DFT results

Task: estimate the MACE-MPA-0 (machine-learned potential) result for a neutral O interstitial in TaRu3 [Pm-3m] (32-atom cell, Ta-rich).
Answer: ΔEf -0.76 eV